Simulation summary

formula & system & method & internuclear distance of the scissile Si–Si bond to the leaving group [Å] & interatomic distance between Si and F in the new bond [Å] & bond angle between the newly attached and departing groups [degrees] \\
\hline
intermediate in the aqueous cleavage of the Si-Si bond of SiH3-SiH3 (a cluster model of silicon) by HF & 2 further explicit waters, etchant at 1 mol/L, associative path; at this point: adduct & B3LYP-D4/C-PCM & 2.488 & 1.780 & 179 \\